{"compound": "O vacancy near the interface of a-HfO2 on ML WS2", "system": "site with bonds to 3 Hf in the amorphous HfO2 layer, 3.2 Å from interface 1, E_F at the top of the monolayer WS2 valence band, with respect to O2 molecules", "method": "HSE06+D3(BJ)", "remark": "one site in one model; a lower structure may be missing; not checked against measurements", "E_form(q = +2) [eV]": 2.08}
{"compound": "InGaZnO4 (amorphous, low density, 5.53 g/cm³)", "system": "O atom (bonded to 1 In, 1 Ga and 1 Zn; to 2 In, 1 Ga and 1 Zn without the defect; 3.93 Å from the defect) at interstitial H (charge +1; as a hydroxyl; nearest metals Zn at 2.4 Å, Zn at 2.5 Å, Zn at 2.7 Å, In at 3.1 Å and Ga at 3.4 Å)", "method": "r2SCAN", "remark": "such values missed their lab check; a learned potential made the glass; includes a lasting rearrangement of the glass", "¹⁷O quadrupole coupling C_Q (eQV_zz/h) [MHz]": -4.18, "quadrupolar asymmetry parameter η_Q": 0.44}
{"compound": "S substituting for Ni at the coincidence interface of Si-terminated NiSi2(111) with Ti-terminated TiN(111)", "system": "1 solute per 0.88 nm², 7:12 surface unit cell match, twist angle 10.9°, TiN strain -2.8% and -2.8%", "method": "r2SCAN", "remark": "not checked against measurements; an idealized interface, with no sites tried inside the TiN; the conductor would break within itself first", "free-surface segregation energy E_seg^FS (solute on the TiN fracture surface, referenced to a substitutional site in bulk NiSi2, negative if bound) [eV]": -5.78}
{"compound": "EtNH2 adsorbed on hydroxylated α-Al2O3(0001), with 15.3 bridging OH per nm²", "system": "molecular adsorption, coverage 0.73 nm⁻²", "method": "RPBE-D3//r²SCAN+rVV10", "remark": "not checked against measurements", "adsorption energy E_ads (negative = exothermic) [eV]": -0.63}
{"compound": "the gas-phase dissociative ionization e⁻ + Hf(NH2)2(NMe2) → Hf(NH2)(NMe2) + NH2⁺ + 2 e⁻", "method": "r²SCAN-D4//ωB97X-D3(BJ)", "remark": "not checked against measurements", "thermochemical onset at 0 K [eV]": 15.69}
{"compound": "H_i defect in amorphous In-Ga-Zn oxide, cation ratio In:Ga:Zn = 1:1:2", "system": "realization no. 1 of the 162-atom cell", "method": "r²SCAN + transition-state theory", "remark": "a learned potential made the glass; the activation energy is too high, to judge by measurements", "activation energy of the defect's diffusivity at charge +1, 100 to 400 °C [eV]": 1.14, "log D_0 (base 10, D_0 in cm²/s) from the Arrhenius relation D = D_0 exp(-E_a/kT), q = +1, 100 to 400 °C": -2.0}
{"compound": "gas-phase reaction AlH2(iPr) → AlH2 + iPr", "method": "ωB97M-V//PBE0-D3(BJ)", "remark": "not checked against measurements", "reaction enthalpy for bond cleavage at 298 K [kJ/mol]": 305.5, "free energy change ΔG for the reaction at 298 K, 1 bar [kJ/mol]": 257, "free energy change ΔG for the reaction at 500 K, 1 bar [kJ/mol]": 223, "free energy change ΔG for the reaction at 700 K, 1 bar [kJ/mol]": 190}
{"compound": "Si(001)-(2×1):H", "system": "reaction H* + H* → H2(g) (recombinative desorption) at facing atoms of two dimer rows (Si-H and Ge-H), surface cell area 2.36 nm²", "method": "r²SCAN+rVV10", "TS distance between the two H atoms that become bonded [Å]": 0.97, "TS bond length of the Si–H bond that is cleaved [Å]": 1.97, "TS bond length of the Ge–H bond that is cleaved [Å]": 2.05, "lower limit of the transition-state imaginary frequency [cm⁻¹]": 265}
{"compound": "the gas-phase reaction SnF4 → SnF3 + F", "method": "a collision-limit estimate on PBE0-D3(BJ)", "remark": "not checked against measurements", "upper-limit estimate of log10(k_∞ / s⁻¹) at T = 200 °C": -29.5, "upper-limit estimate of log10(k_∞ / s⁻¹) at T = 300 °C": -21.3, "upper-limit estimate of log10(k_∞ / s⁻¹) at T = 400 °C": -15.5}
{"compound": "SiCl/Mo(110) adsorption system", "method": "RPBE//rev-vdW-DF2", "remark": "the same calculation in rev-vdW-DF2 missed its lab check; some starts fell apart, so it may be short-lived", "formation energy (gas-phase references: SiH4, HCl, H2) [eV]": -2.03}
{"compound": "gas-phase reaction MoO2Br2 + cyclo[NHSiH2NHSiH2] → MoO(cyclo[NSiH2NHSiH2])(OH)Br2", "system": "second reactant: a molecular model of a silazane ring of two Si; surface modeled: silicon nitride", "method": "ωB97X-D3(BJ)", "remark": "a structure keeps a stray imaginary mode", "ΔS‡(298 K, 1 bar) relative to separated reactants on the singlet surface [J/(mol K)]": -178.1, "zero-point vibrational energy contribution to the enthalpy of activation from separated reactants along the singlet path [kJ/mol]": -5.1}
{"compound": "gas-phase dissociative electron attachment e⁻ + Si(SiMe3)Cl2 → Si(SiMe3)Cl⁻ + Cl", "method": "r²SCAN-D4//ωB97X-D3(BJ)", "remark": "not checked against measurements", "thermochemical onset at 0 K [eV]": 2.38}
{"compound": "Si(GeH3)3-H + OH⁻ (aqueous Si-H cleavage, SiGe cluster model)", "system": "3 additional explicit H₂O, etchant at 1 mol L⁻¹, associative reaction path", "method": "ωB97M-V/C-PCM//B3LYP-D4", "remark": "this method missed its lab check; in ωB97M-V/SMD it lies below a neighboring minimum, so is no barrier from that side", "G(TS3, H transfer) − G(isolated reactants) at 25 °C [kJ/mol]": 62.3}
{"compound": "wz-GaN with a cation-site Y concentration of 8.33%", "system": "(0001) film, +2% biaxial strain, one Ga44Y4N48 SQS, single-domain", "method": "PBEsol", "remark": "the same calculation in r2SCAN+rVV10 missed its lab check", "d33,f along the film normal [pm/V]": 4.97}
{"compound": "Zr adatom on Ni(111)", "method": "transition-state theory on r²SCAN+rVV10 with RPBE's prefactor", "remark": "this method missed its lab check on barriers", "rate constant k_hop(25 °C) per path, easiest direction [s⁻¹]": 2.1e+10, "rate constant k_hop(100 °C) per path, easiest direction [s⁻¹]": 5.4e+10}
{"compound": "WNiP", "space_group": "P-62m", "system": "r²SCAN geometry", "method": "PBEsol + Boltzmann transport with a constant mean free path", "remark": "not checked against measurements", "transverse Lorentz-force magnetoresistance Δρ/ρ (mean over three axes, B × MFP = 100 T nm) [%]": 0.89, "transverse Lorentz-force magnetoresistance Δρ/ρ (mean over three axes, B × MFP = 1000 T nm) [%]": 27, "orbital Δρ_∥/ρ_0 averaged over three axes at Bℓ = 100 T·nm [%]": 0.27, "orbital Δρ_∥/ρ_0 averaged over three axes at Bℓ = 1000 T·nm [%]": 6.1}